First-principles data

## Ba4Bi2O9 [P63/mmc], (11-24) surface
r²SCAN results
γ_surf: 0.60 J/m^2

## orthorhombic MgSiN2(120)
r²SCAN results
γ_surf: 2.30 J/m^2

## SrNiPdBi2(10-1) [P21/m, monoclinic], NM calculation
r²SCAN results
γ_surf: 0.73 J/m^2

## SnV2O6 [P-31m], (11-22) surface
r²SCAN results
γ_surf: 0.77 J/m^2

## C4N4S3(011) [P21/m, monoclinic]
r²SCAN+rVV10 results
γ_surf: 0.16 J/m^2

## CaMnFeGe2 [I-4m2], (104) surface
r²SCAN results
γ_surf: 1.08 J/m^2

## CuS2 [Pa-3], (201) surface
r²SCAN results
γ_surf: 0.43 J/m^2

## Ru3Si(101) [P4/mmm, tetragonal]
r²SCAN results
γ_surf: 2.56 J/m^2

## Ag2HgSiSeS3 [Cm], (001) surface
r²SCAN results
remark: may be polar
γ_surf: 0.90 J/m^2

## Ti2TaSn [Cmcm], (010) surface
r²SCAN results
γ_surf: 1.83 J/m^2

## Ga(SH)S(110) [Pna21, orthorhombic]
r²SCAN results
γ_surf: 0.27 J/m^2

## Sc3AsTe3(310) [I4132, cubic]
r²SCAN+rVV10 results
γ_surf: 0.65 J/m^2